Simulation summary

When HfSe6Te2Zr3 (No. 156) is calculated with r2SCAN, the near-Fermi-level density of states (DOS, window half-width ≈ 0.4 eV) is 0.188 states/eV per atom.
When fluorite-type Al2Pt (No. 225) is calculated with M06-SX, the near-Fermi-level density of states (DOS, window half-width ≈ 0.4 eV) is 0.281 states/eV per atom.
When NbSbTa2 (No. 131) is calculated with LDA, the near-Fermi-level density of states (DOS, window half-width ≈ 0.4 eV) is 0.593 states/eV per atom.
When Mo2NbS10Ti2 (No. 8) is calculated with GFN1-xTB (tight binding), the near-Fermi-level density of states (DOS, window half-width ≈ 0.4 eV) is 0.713 states/eV per atom.
We ran HSE06+D3(BJ) on Hf4Se10Ta (No. 2) and found that its near-Fermi-level density of states (DOS, window half-width ≈ 0.4 eV) is 0.217 states/eV per atom.
We ran PBEsol on Cd_Pt (site 1 of 2) in Ni3Ti-type Pt3Ti (site fraction 1/24) and found that its near-Fermi-level density of states (DOS, window half-width ≈ 0.4 eV) is 0.616 states/eV per atom.
When Ba2In7Al (P-4m2) is calculated with LDA, the near-Fermi-level density of states (DOS, window half-width ≈ 0.4 eV) is 0.317 states/eV per atom.
When Ca2Ga4InZn3 (No. 21) is calculated with r2SCAN, the near-Fermi-level density of states (DOS, window half-width ≈ 0.4 eV) is 0.285 states/eV per atom.